Calculated properties

Compound; Symmetry; Case; Theory; Density of electronic states g(E) within roughly 0.2 eV on either side of the Fermi level [states/eV per atom]
(100)-oriented BaCuGaP2 surface; No. 119; 5.9 Å slab; PBE; 0.285